First-principles data

Compound & Case & Theory & Remark & Total electron-impact ionization cross section at 50 eV [Å²] & Total electron-impact ionization cross section at 70 eV [Å²] & Total electron-impact ionization cross section at 100 eV [Å²] & Total electron-impact ionization cross section at 200 eV [Å²] & Total electron-impact ionization cross section at 500 eV [Å²] & Total electron-impact ionization cross section at 1000 eV [Å²] \\
\hline
gaseous BMe(OiPr) & name: isopropoxo(methyl)boron & binary-encounter-Bethe (BEB) theory on G0W0 levels//ωB97X-D3(BJ) & not checked against measurements & 14.5 & 15.5 & 15.1 & 12.0 & 7.06 & 4.28 \\
gaseous Hf(EtCp)(NMe2) & name: (dimethylamido)(ethylcyclopentadienyl)hafnium & binary-encounter-Bethe (BEB) theory on G0W0 levels//ωB97X-D3(BJ) & not checked against measurements; spin-contaminated & 32.6 & 33.5 & 32.0 & 24.8 & 14.3 & 8.61 \\
gaseous W(NtBu)2 & name: bis(tert-butylimido)tungsten & binary-encounter-Bethe (BEB) theory on G0W0 levels//ωB97X-D3(BJ) & not checked against measurements; spin-contaminated & 33.1 & 34.6 & 33.3 & 26.1 & 15.2 & 9.16 \\
gaseous TaCl3(OMe) & name: trichloro(methoxo)tantalum & binary-encounter-Bethe (BEB) theory on G0W0 levels//ωB97X-D3(BJ) & not checked against measurements & 18.8 & 19.7 & 19.1 & 15.0 & 8.72 & 5.26 \\
gaseous TeMe2 & name: dimethyltellurium & binary-encounter-Bethe (BEB) theory on G0W0 levels//ωB97X-D3(BJ) & not checked against measurements & 12.4 & 12.4 & 11.5 & 8.58 & 4.80 & 2.85 \\
gaseous MoCp2Me & name: bis(cyclopentadienyl)(methyl)molybdenum & binary-encounter-Bethe (BEB) theory on G0W0 levels//ωB97X-D3(BJ) & not checked against measurements & 34.6 & 35.8 & 34.3 & 26.7 & 15.4 & 9.30 \\
gaseous BH(OiPr) & name: hydrido(isopropoxo)boron & binary-encounter-Bethe (BEB) theory on G0W0 levels//ωB97X-D3(BJ) & not checked against measurements & 11.6 & 12.4 & 12.2 & 9.72 & 5.73 & 3.48 \\
gaseous ZrF & name: zirconium monofluoride & binary-encounter-Bethe (BEB) theory on G0W0 levels//ωB97X-D3(BJ) & not checked against measurements; a ground state's spin is unsure & 7.50 & 7.44 & 7.00 & 5.45 & 3.22 & 1.96 \\